Simulation summary

[r²SCAN] Au3InSn in Pmmn: interband imaginary permittivity ε″ at 3 eV = 8.6, interband imaginary permittivity ε″ at 5 eV = 4.6
[r²SCAN] La2MgIr2 in #127: interband imaginary permittivity ε″ at 0.5 eV = 69, interband imaginary permittivity ε″ at 0.75 eV = 39, interband imaginary permittivity ε″ at 1 eV = 31, interband imaginary permittivity ε″ at 1.25 eV = 34, interband imaginary permittivity ε″ at 1.5 eV = 32, interband imaginary permittivity ε″ at 2 eV = 27
[r²SCAN] Sc4SiTe3 in #139: interband imaginary permittivity ε″ at 3 eV = 9.0, interband imaginary permittivity ε″ at 5 eV = 7.5
[r²SCAN] half-Heusler MgNiBi in #216: interband imaginary permittivity ε″ at 3 eV = 23, interband imaginary permittivity ε″ at 5 eV = 12
[r²SCAN] Sc2MgMnC in #123: interband imaginary permittivity ε″ at 3 eV = 11, interband imaginary permittivity ε″ at 5 eV = 6.2
[r²SCAN] YPt2Sn in #11: interband imaginary permittivity ε″ at 0.5 eV = 56, interband imaginary permittivity ε″ at 0.75 eV = 45, interband imaginary permittivity ε″ at 1 eV = 38, interband imaginary permittivity ε″ at 1.25 eV = 32, interband imaginary permittivity ε″ at 1.5 eV = 25, interband imaginary permittivity ε″ at 2 eV = 19
[r²SCAN] Ba3Al5 in #194: interband imaginary permittivity ε″ at 3 eV = 15, interband imaginary permittivity ε″ at 5 eV = 4.0
[r²SCAN] Mg2PdPt3Si4 in #115: interband imaginary permittivity ε″ at 0.5 eV = 100, interband imaginary permittivity ε″ at 0.75 eV = 44, interband imaginary permittivity ε″ at 1 eV = 32, interband imaginary permittivity ε″ at 1.25 eV = 23, interband imaginary permittivity ε″ at 1.5 eV = 17, interband imaginary permittivity ε″ at 2 eV = 15
[r²SCAN] Ca5YMg6 in Immm: interband imaginary permittivity ε″ at 3 eV = 7.3, interband imaginary permittivity ε″ at 5 eV = 2.4
[r²SCAN] HfTiMn2 in P4/mmm: interband imaginary permittivity ε″ at 0.5 eV = 36, interband imaginary permittivity ε″ at 0.75 eV = 26, interband imaginary permittivity ε″ at 1 eV = 20, interband imaginary permittivity ε″ at 1.25 eV = 15, interband imaginary permittivity ε″ at 1.5 eV = 11, interband imaginary permittivity ε″ at 2 eV = 10
[r²SCAN] Cu2Zn7 in #162: interband imaginary permittivity ε″ at 0.5 eV = 56, interband imaginary permittivity ε″ at 0.75 eV = 33, interband imaginary permittivity ε″ at 1 eV = 40, interband imaginary permittivity ε″ at 1.25 eV = 42, interband imaginary permittivity ε″ at 1.5 eV = 35, interband imaginary permittivity ε″ at 2 eV = 21
[r²SCAN] Sc8C5 in #12: interband imaginary permittivity ε″ at 0.5 eV = 20, interband imaginary permittivity ε″ at 0.75 eV = 13, interband imaginary permittivity ε″ at 1 eV = 8.4, interband imaginary permittivity ε″ at 1.25 eV = 9.8, interband imaginary permittivity ε″ at 1.5 eV = 13, interband imaginary permittivity ε″ at 2 eV = 11
[r²SCAN] YCo3Si2 in #191: interband imaginary permittivity ε″ at 0.5 eV = 76, interband imaginary permittivity ε″ at 0.75 eV = 30, interband imaginary permittivity ε″ at 1 eV = 28, interband imaginary permittivity ε″ at 1.25 eV = 20, interband imaginary permittivity ε″ at 1.5 eV = 17, interband imaginary permittivity ε″ at 2 eV = 13
[r²SCAN] Mg2ZrRh3 in #123: interband imaginary permittivity ε″ at 3 eV = 11, interband imaginary permittivity ε″ at 5 eV = 11
[r²SCAN] WRhIr in #11: interband imaginary permittivity ε″ at 3 eV = 33, interband imaginary permittivity ε″ at 5 eV = 13
[r²SCAN] CaLa2PdPt2Sn3 in #38: interband imaginary permittivity ε″ at 3 eV = 12, interband imaginary permittivity ε″ at 5 eV = 7.7
[r²SCAN] Ca2IrPdN in P4/mmm: interband imaginary permittivity ε″ at 0.5 eV = 52, interband imaginary permittivity ε″ at 0.75 eV = 47, interband imaginary permittivity ε″ at 1 eV = 33, interband imaginary permittivity ε″ at 1.25 eV = 21, interband imaginary permittivity ε″ at 1.5 eV = 15, interband imaginary permittivity ε″ at 2 eV = 12
[r²SCAN] Zr6MoAu in #139: interband imaginary permittivity ε″ at 3 eV = 16, interband imaginary permittivity ε″ at 5 eV = 8.4
[r²SCAN] LiPt3B in #189: interband imaginary permittivity ε″ at 3 eV = 11, interband imaginary permittivity ε″ at 5 eV = 5.7
[r²SCAN] SrInSi in #12: interband imaginary permittivity ε″ at 0.5 eV = 42, interband imaginary permittivity ε″ at 0.75 eV = 25, interband imaginary permittivity ε″ at 1 eV = 19, interband imaginary permittivity ε″ at 1.25 eV = 16, interband imaginary permittivity ε″ at 1.5 eV = 14, interband imaginary permittivity ε″ at 2 eV = 12
[r²SCAN] LaY2Au6 in #71: interband imaginary permittivity ε″ at 3 eV = 9.3, interband imaginary permittivity ε″ at 5 eV = 7.0
[r²SCAN] Ti3Al in #139: interband imaginary permittivity ε″ at 0.5 eV = 61, interband imaginary permittivity ε″ at 0.75 eV = 51, interband imaginary permittivity ε″ at 1 eV = 41, interband imaginary permittivity ε″ at 1.25 eV = 35, interband imaginary permittivity ε″ at 1.5 eV = 29, interband imaginary permittivity ε″ at 2 eV = 26
[r²SCAN] PaRu3 in #221: interband imaginary permittivity ε″ at 3 eV = 14, interband imaginary permittivity ε″ at 5 eV = 14
[r²SCAN] LaPdSiN in #129: interband imaginary permittivity ε″ at 0.5 eV = 25, interband imaginary permittivity ε″ at 0.75 eV = 29, interband imaginary permittivity ε″ at 1 eV = 12, interband imaginary permittivity ε″ at 1.25 eV = 7.4, interband imaginary permittivity ε″ at 1.5 eV = 6.2, interband imaginary permittivity ε″ at 2 eV = 6.0
[r²SCAN] Zr2Cr4Si5 in Ibam: interband imaginary permittivity ε″ at 3 eV = 15, interband imaginary permittivity ε″ at 5 eV = 12
[r²SCAN] La2TiPt3Si4 in P-4m2: interband imaginary permittivity ε″ at 3 eV = 11, interband imaginary permittivity ε″ at 5 eV = 8.7
[r²SCAN] Ir5PtAl6 in #65: interband imaginary permittivity ε″ at 3 eV = 10, interband imaginary permittivity ε″ at 5 eV = 6.9
[r²SCAN] ScRhIrZn in #216: interband imaginary permittivity ε″ at 3 eV = 12, interband imaginary permittivity ε″ at 5 eV = 15
[r²SCAN] PaCr2B6 in #71: interband imaginary permittivity ε″ at 0.5 eV = 46, interband imaginary permittivity ε″ at 0.75 eV = 47, interband imaginary permittivity ε″ at 1 eV = 56, interband imaginary permittivity ε″ at 1.25 eV = 38, interband imaginary permittivity ε″ at 1.5 eV = 28, interband imaginary permittivity ε″ at 2 eV = 23
[r²SCAN] Nb3Rh3Pt2 in #47: interband imaginary permittivity ε″ at 0.5 eV = 72, interband imaginary permittivity ε″ at 0.75 eV = 53, interband imaginary permittivity ε″ at 1 eV = 41, interband imaginary permittivity ε″ at 1.25 eV = 47, interband imaginary permittivity ε″ at 1.5 eV = 51, interband imaginary permittivity ε″ at 2 eV = 38
[r²SCAN] CuZr2S4 in #227: interband imaginary permittivity ε″ at 3 eV = 5.0, interband imaginary permittivity ε″ at 5 eV = 5.6
[r²SCAN] Y8GaAs3Se4 in #166: interband imaginary permittivity ε″ at 0.5 eV = 9.8, interband imaginary permittivity ε″ at 0.75 eV = 9.8, interband imaginary permittivity ε″ at 1 eV = 11, interband imaginary permittivity ε″ at 1.25 eV = 9.6, interband imaginary permittivity ε″ at 1.5 eV = 7.4, interband imaginary permittivity ε″ at 2 eV = 4.6